free-standing (011) slab of polar orthorhombic (Pca21) HfO$_{2}$ with 12 cation layers, spontaneous polarization along c, (1×2) supercell, 1 O²⁻/74 Å² shifted from the − face to the + face by LDA on r2SCAN+rVV10 geometries (remark: not checked against measurements) → E$_{surf}$ (mean of both faces) 1.8 J/m^2, energy above the bulk monoclinic (P21/c) polymorph 405.8 meV per cation, bulk energy of the parent phase with respect to monoclinic P21/c bulk 48.6 meV per cation, E(film with charges on its faces) − E(bare film), per charge pair -3.684 eV, vacuum level difference between the polar faces (positive minus negative) -0.05 eV